Simulation summary

PBEsol on HSE06 geometries gives the point defect Na_{Ga} in wurtzite gallium nitride (P63mc, hexagonal) (charge -1, spin 1/2, about Cs symmetry, nucleus: Ga with 4 N at 1.94 to 1.95 Å, 3.43 Å from the atom with the most spin) (remark: the isotropic part lacks core polarization) a ⁶⁹Ga isotropic hyperfine coupling of -11.4 MHz and an axial hyperfine coupling constant b of ⁶⁹Ga (with A∥ = a + 2b) of 0.45 MHz.